With binary-encounter-Bethe (BEB) theory on G0W0 levels//ωB97X-D3(BJ), we obtain for gaseous MoO2Cl(OEt) (name: chloro(ethoxo)dioxomolybdenum) (remark: not checked against measurements) an electron-impact ionization rate coefficient (Maxwellian electrons, kT = 2 eV) of 2e-16 m³/s, an electron-impact ionization rate coefficient (Maxwellian electrons, kT = 3 eV) of 2.2e-15 m³/s, an electron-impact ionization rate coefficient (Maxwellian electrons, kT = 5 eV) of 1.8e-14 m³/s and an electron-impact ionization rate coefficient (Maxwellian electrons, kT = 10 eV) of 1.1e-13 m³/s.

Calculations on a Ga atom (bonded to 5 O; 3.56 Å from the defect) at an O vacancy holding one H (charge +1; as H on metal; the missing O was bonded to 1 In and 2 Ga; nearest metals Ga at 2.1 Å, In at 2.5 Å, Ga at 2.6 Å, Ga at 3.2 Å and Ga at 3.4 Å) in amorphous In-Ga-Zn oxide (In:Ga:Zn = 1:4:1) with r2SCAN meta-GGA (remark: such values missed their lab check; a learned potential made the glass) yield a quadrupole coupling C_Q of ⁷¹Ga of 13.6 MHz and a field-gradient asymmetry η of 0.78.

Calculations on the band of the symmetric C-H stretch of CH2 bonded to N and Ru (mixed with the symmetric C-H stretch of CH3 bonded to N; one mode per cell) at the reacting site after the step NMe2* → MeN=CH2* + H* (earlier: NMe2 is adsorbed alone) on clean (0001) surface of ruthenium (1.0 nm² surface cell) with rev-vdW-DF2 (remark: the product may have lower forms) yield a mean length of the stretching bonds of 1.109 Å.

With CCSD(T)//ωB97X-D3(BJ), we obtain for the gas-phase dissociative ionization e⁻ + TiCpF2 → TiF2 + Cp⁺ + 2 e⁻ (remark: not checked against measurements) a thermochemical threshold energy at 0 K of 12.78 eV.

With RPBE//r²SCAN+rVV10, we obtain for the reaction O-H* + AlCl3 → O-AlCl2* + HCl (first ligand exchange) on monoclinic HfO<sub>2</sub>(-111) hydroxylated to 2.3 terminal OH/nm² and 2.3 bridging OH/nm², with 2.3 H<sub>2</sub>O/nm² (cell area 1.31 nm²) (remark: r2SCAN+rVV10 missed its lab check on barriers; other bonds change too) an activation barrier (from the adsorbed state) of 0.48 eV, a transition-state energy (relative to the separated reactants) of -0.48 eV, a reverse barrier (from the adsorbed products) of 0.58 eV and an overall barrier (largest rise from any state to a later one, desorption included) of 0.48 eV.

With r²SCAN+rVV10//rev-vdW-DF2, we obtain for the reaction SiCl2* → SiCl* + Cl* on Si-terminated Mo5Si3(110) (remark: the same calculation in rev-vdW-DF2 missed its lab check) an activation barrier from the adsorbed reactant of 0.87 eV and an energy of the transition state relative to the gas-phase reactant of -2.01 eV.

Calculations on a Zn atom (neighbours O at 1.85, 1.96 and 2.04 Å; H at 1.65 Å; nearest metal Zn at 2.68 Å; 1.65 Å from the defect) at an O vacancy holding one H (charge +1; as H on metal; the missing O was bonded to 1 In, 1 Ga and 2 Zn; nearest metals Zn at 1.9 Å, Zn at 2.0 Å, Ga at 2.1 Å, In at 2.4 Å and In at 3.3 Å) in amorphous oxide with a metal composition of In:Ga:Zn = 2:3:1 with HSE06 on r²SCAN geometries (remark: such values missed their lab check; a learned potential made the glass) yield a quadrupole coupling C_Q of ⁶⁷Zn of -24.8 MHz and a field-gradient asymmetry η of 0.66.

Calculations on a pair made of a substitutional iron impurity at the gallium site and a substitutional sulfur impurity at the oxygen site in β-gallium oxide (C2/m) (charge +2, spin 5/2, on the O site with 3 Ga at a mean 1.91 Å and the Ga site with 6 O at a mean 2.00 Å, about C1 symmetry, nucleus: O with 3 Ga at 1.88 to 2.13 Å and 1 Fe at 2.02 Å, 2.02 Å from the atom with the most spin) with HSE06 hybrid DFT yield a principal ¹⁷O hyperfine value (smallest in size) of -7.69 MHz, a principal ¹⁷O hyperfine value (middle in size) of -7.96 MHz, a principal ¹⁷O hyperfine value (largest in size) of -17.0 MHz and a core-polarization part of the isotropic ¹⁷O hyperfine coupling of 2.60 MHz.

Calculations on Al(N(CH<sub>3</sub>)<sub>2</sub>)2Cl* → Al(N(CH<sub>3</sub>)<sub>2</sub>)2* + Cl* on the Al/Cu-terminated η2-CuAl(001) surface (axis setting b < c < a) with RPBE//rev-vdW-DF2 yield an activation barrier from the adsorbed reactant of 0.90 eV and an energy of the transition state relative to the gas-phase reactant of -0.71 eV.

With r²SCAN+rVV10, we obtain for a top Al atom (originally bonded to 3 F and 3 O) carrying 2 Br (the surface has 2 F fewer) on surface-fluorinated α-Al<sub>2</sub>O<sub>3</sub>(0001), 10.2 F nm⁻² (with surface reconstruction, 1.37 nm² surface cell) (remark: the surface has many rebuilt forms, and lower ones may exist) an outward displacement of the Al atom of 0.03 Å.

With HSE06 ΔSCF on r²SCAN geometries, we obtain for Cd on Ga's site next to interstitial Ga in wurtzite GaN (P63mc) (charge +2, atom: N with 3 Ga at 1.88 to 1.96 Å and 1 Cd at 2.05 Å, 2.1 Å from the defect) (remark: such values missed their lab check) a core-level N 1s binding-energy shift (relative to the perfect crystal) of 0.13 eV.

With B3LYP-D4/C-PCM with 12 explicit outer waters, we obtain for aqueous [Al(C8H4O4)(H2O)4]⁺ (octahedral, singlet, ligand bound by 2 carboxyl O; ligand, in any protonation state: phthalate) a mean bond length from Al to the ligand's carboxyl O of 1.853 Å, a mean bond length from Al to water of 1.927 Å, a number of hydrogen bonds donated to the outer waters of 8 and a number of hydrogen bonds accepted from the outer waters of 3.

With r²SCAN+rVV10, we obtain for the reaction P-O + CH3OH → P-OCH3 + H-O of one molecule with one P-O bond in Si<sub>28</sub>B<sub>6</sub>P<sub>4</sub>O<sub>75</sub> glass (a borophosphosilicate with Si, B and P in the atomic proportions 14:3:2) (at one 1.56 Å bond picked for a low transition state, with the attacked P bonded to 4 O, and the leaving O to 1 P and 1 Si at an angle of 147° to the bond, before the molecule comes) (remark: the glass is a bond-switching model) a Bader charge of the attacked P of 3.77 e and a Bader charge of the leaving O of -1.61 e.

With r²SCAN+rVV10, we obtain for ZrO<sub>2</sub> (polar orthorhombic, No. 29) doped with Mg and Ta on 3.12% and 6.25% of the cation sites respectively (zero stress, single Zr<sub>29</sub>Ta<sub>2</sub>MgO<sub>64</sub> SQS, homogeneous polarization switching via Pbcm, O ions crossing the cation planes) a volume per cation site (at the transition state) of 32.81 Å³ and a theoretical band gap (at the transition state) of 4.1 eV.

With rev-vdW-DF2, we obtain for the band of the Si-Si stretch of SiH bonded to two Cl and Si (mixed with the symmetric Si-Cl stretch of Cl bonded to Si; motion of the slab's own bonds; one mode per cell) at the reacting site after the step SiH2Cl2(g) → SiHCl2* + H* (at the two atoms of one dimer (bare Si and bare Si)) on bare Si(001)-2×1 (2.4 nm² surface cell) (remark: the product may have lower forms) a mean length of the stretching bonds of 2.329 Å.

With HSE06 (relaxed in HSE06), we obtain for Cl at an interstitial site in amorphous In-Ga oxide (In:Ga = 2:1 at. ratio) (site mean) (remark: a learned potential made the glass; not checked against measurements; a lower hop is often missed; one hop doesn't show how mobile it is; the sites that gave a value needn't be typical) a lowest single-hop barrier (charge -1, Cl moves to another place) of 1.28 eV.